DFT results

With HSE06 hybrid DFT, we obtain for Hg3PI3 [Pm] an electron band mass of 0.15 m₀.